| Crystal | Symmetry | Case | Theory | Remark | Result |
|---|---|---|---|---|---|
| orthorhombic LaRhO₃ (001) | - | terminated by 2 O, with O beneath, from the bulk band edges | r2SCAN meta-GGA | - | ionization energy 4.49 eV |
| rhombohedral Li₂TcI₆ | #148 | - | r2SCAN+rVV10 | - | computed least direct gap 1.19 eV; computed band gap with spin-orbit coupling 0.84 eV |
| monoclinic InTeS (110) | #14 | Te-terminated, with 2 S beneath, from the bulk band edges | r2SCAN+rVV10 | - | electron affinity 4.95 eV |
| Zn3Te2Se | Cc | Li on Zn's site, site 4a at 0 0.08 0, in the growth that favours it most | r2SCAN+rVV10 with HSE06 band edges | - | formation energy with Fermi level in mid gap -0.11 eV |
| tetragonal GaCrTaO₆ (110) | #102 | terminated by 3 O, with Ga₂Cr₂Ta₂O₆ beneath, from the bulk band edges | r2SCAN meta-GGA | - | electron affinity 6.44 eV |
| monoclinic Ag₂SO₃ | #14 | Cd substitutional on Ag, site 4e at 0.37 0.11 0.56, in the growth that favours it most | r2SCAN with HSE06 band edges | - | formation energy with Fermi level at valence band top (charge +1) 0.14 eV; formation energy with Fermi level at valence band top (charge 0) 2.45 eV; formation energy with Fermi level at valence band top (charge -1) 4.81 eV |
| tetragonal Sr₄Ti₃IrO₁₂ (001) | #83 | Sr₂O₂-terminated, with TiIrO₄ beneath, from the bulk band edges | r2SCAN meta-GGA | - | electron affinity 2.44 eV |
| Rb2Cu(H2P2O7)2·2H2O | P-1 | (100) surface, ending in H (out of HO) over O (out of HO) and Rb | r2SCAN meta-GGA | - | outer atoms move out from slab middle (H) -0.95 Å |
| zinc-blende GaSb | F-43m | Sb vacancy | HSE06 hybrid DFT | v_Sb can rearrange into a lower defect | net spin moment (charge +1) 0 μB |
| hexagonal RbMg(CO₃)F (101̄0) | #189 | O-terminated, with Rb beneath | r2SCAN meta-GGA | - | filled surface states above valence top 0.83 eV; empty surface states below conduction bottom 0.48 eV; tensile surface stress averaged over directions 0.6 N/m |
| SrGa₂Al₂O₇ | #15 | configurationally random alloy | HSE06 hybrid DFT | - | computed band gap 4.90 eV |
| KFe(CO)3(CN)3 | R-3 | - | HSE06 hybrid DFT | - | computed layer band gap 6.19 eV |
| KCuNpS3 | Cmcm | (001) surface, ending in KCuS over S and, on the other side, ending in S over Np | r2SCAN meta-GGA | - | mean surface energy 0.65 J/m²; empty surface states below conduction bottom 0.13 eV; mean tensile surface stress averaged over directions -0.2 N/m |
| trigonal Ta₇Nb₂ (0001) | #164 | Ta-terminated, with Ta and Ta beneath | r2SCAN meta-GGA | - | work function 3.86 eV |
| BaAg2O2 | I41/amd | Ag on Ba's site | r2SCAN with HSE06 band edges | further charges may be stable | transition level above valence band (-1/-3) 2.89 eV; transition level below conduction band (-1/-3) 0.17 eV |
| orthorhombic NiUSe₃ (010) | #62 | Se-terminated, with USe beneath | r2SCAN meta-GGA | - | work function 5.85 eV |
| chalcopyrite TlCuS₂ (110) | - | S-terminated, with TlCu beneath | r2SCAN meta-GGA | - | work function 4.99 eV |
| w-AlN | - | native N interstitial | r2SCAN meta-GGA | - | metastable transition level above valence band (-2/-3) 3.72 eV |
| minrecordite CaZn(CO₃)₂ | - | H interstitial | r2SCAN with HSE06 band edges | - | transition level above valence band (+1/-1) 3.17 eV; transition level below conduction band (+1/-1) 3.01 eV |
| cubic EuTl₃ (111) | #221 | EuTl₃-terminated, with EuTl₃ beneath | r2SCAN meta-GGA | - | tensile surface stress averaged over directions 0.6 N/m |
| ThRh4B4 | P42/nmc | (100) surface, ending in half a plane of Rh over B | r2SCAN meta-GGA | - | work function 4.22 eV |
| rhombohedral CdPdF₆ | #148 | H interstitial | r2SCAN with HSE06 band edges | - | transition level above valence band (+1/0) 2.45 eV; transition level below conduction band (+1/0) 1.63 eV; transition level above valence band (0/-1) 3.39 eV; transition level below conduction band (0/-1) 0.69 eV |
| rhombohedral Li₁₆Ta₂ON₈ (0001) | #148 | terminated by 3 Li, with 3 N beneath | r2SCAN meta-GGA | - | surface energy 0.65 J/m2 |
| tetragonal LaAgOTe | #129 | Sr substitutional on Ag | r2SCAN with HSE06 band edges | further charges may be stable | emission width at 300 K (hole capture at charge -1) 0.33 eV |
| orthorhombic Cu₂AuGa (100) | #59 | Cu₂AuGa-terminated, with Cu₂AuGa beneath | r2SCAN meta-GGA | - | surface energy 1.15 J/m2 |
| LaₓY₁₋ₓNbO₄ (x = 0.1) | #15 | configurationally random alloy | HSE06 hybrid DFT | - | gaps to the conduction edge at other points (near k = (0.11, 0.01, 0.38)) 5.26 eV; gaps to the conduction edge at other points (near k = (0.01, 0, 0.31)) 5.35 eV; gaps to the conduction edge at other points (near k = (0.8, 0, −0.34)) 5.50 eV; gaps to the conduction edge at other points (near k = (0.24, 1, −0.33)) 5.64 eV |
| quartz (SiO₂) | #154 | vacant O site neighboring a vacant O site | HSE06 hybrid DFT | v_O–v_O(+4) may not be converged | binding energy (positive if they attract) (v_O(+2) + v_O(+2) → v_O–v_O(+4)) 0.59 eV |
| tetragonal Sr₃TiO₅ (112) | #140 | terminated by a half-occupied layer of Sr₄O₂, with 2 O beneath, from the bulk band edges | r2SCAN meta-GGA | - | electron affinity -0.55 eV |
| orthorhombic In₂SnO₅ | #63 | Zr substitutional on In | r2SCAN with HSE06 band edges | - | transition level above valence band (+1/0) 2.89 eV; transition level below conduction band (+1/0) 0.03 eV |
| Cu₁₋ₓPtₓ (x = 0.746) | #225 | configurationally random alloy | r2SCAN meta-GGA | - | volume 14.5 Å³/atom |
| cubic NiHg₄ (211) | #229 | NiHg₂-terminated, with 2 Hg beneath | r2SCAN meta-GGA | - | work function 4.29 eV |
| SbPS4 | P-1 | interstitial S | HSE06 hybrid DFT | further charges may be stable | transition level above valence band (+2/0) 0.73 eV; transition level below conduction band (+2/0) 2.01 eV; transition level above valence band (0/-2) 1.94 eV; transition level below conduction band (0/-2) 0.81 eV |